Computed values

ordered Cd0.5Hg0.5VO3 (#1); r2SCAN+D3(BJ); mean atomic volume: 14.9 Å^3/atom